Computed values

Hg4 S3 Se1 [No. 215] by HSE06 hybrid DFT (remark: doubtful: it includes the strain energy of another functional's geometry) -> energy of mixing from HgS and HgSe in the F-43m structure 4.831 meV/atom